First-principles data

| Formula | Symmetry | Case | Functional | Remark | Result | lab value |
|---|---|---|---|---|---|---|
| trigonal C5GeSi4 | P3m1, trigonal | - | PBEsol | without LO-TO splitting | highest optical phonon frequency at Γ 913 1/cm | - |
| monoclinic Cu2HfSe5Sr2 | C2/m, monoclinic | - | PET-OMat-S (machine-learned potential) | - | formation energy from the elements -1.25 eV/atom | - |
| orthorhombic Ca3PSb | Pmmn, orthorhombic | - | PET-OMAD-S (machine-learned potential) | - | lowest optical phonon frequency at Γ (imaginary shown as negative) 56.66 1/cm | - |
| tetragonal Ba3O7Sc2 | I4/mmm, tetragonal | - | WC | doubtful: the average over energy may be far from the value at the Fermi level itself, and can even change the other way | N(E) within ~0.4 eV of E_F 0.951 states/eV per atom | - |
| CeIr3 | R-3m | -0.8% uniaxial strain along [11-20] | r2SCAN | - | calculated density 16.71 g/cc; mean lateral strain ε_lat 0.322 % | - |
| hexagonal AsBaK | P-62m, hexagonal | - | HSE06 | - | formation energy from the elements -0.85 eV/atom | - |
| tetragonal CCoLa2Ni | P4/mmm, tetragonal | - | HSE06 | - | formation energy from the elements -0.06 eV/atom | - |
| TaRuFeIn | F-43m | - | PBEsol | - | V/N 14.8 Å³/atom | - |
| cubic NbTe2 | Pa-3, cubic | - | r²SCAN+D3(BJ) | - | calculated density 7.228 g/cc; avg. NN distance r_NN 2.813 Å; a 6.839 Å; shortest Nb nearest-neighbor distance 2.813 Å | NbTe2 (hexagonal): density 7.6 g/cm³ (298 K) |
| tetragonal MoRh | P4/mmm, tetragonal | -1.6% isotropic strain within the (001) plane | HSE06 | - | N(E) within ~0.2 eV of E_F 0.415 states/eV per atom; average v_F 8.875 10⁵ m/s | - |
| orthorhombic N6TaTiZr4 | Amm2, orthorhombic | - | r2SCAN | - | N(E) within ~0.4 eV of E_F 0.328 states/eV per atom | - |
| hexagonal NbS2 | P63mc, hexagonal | - | RPA@r²SCAN | - | formation energy from the elements -1.19 eV/atom | NbS2 (phase not stated): formation enthalpy -356 kJ/mol, or -1.23 eV/atom (298.15 K) |